DFT results

A 2D form of Al2 Ga1 In3 Se6 was studied in PET-MAD-S 1.6 (machine-learned potential) (remark: doubtful: the cell and its end members may not have kept one structure), where its energy of mixing from InGaSe2 and InAlSe2 as such sheets equals -3.941 meV/atom.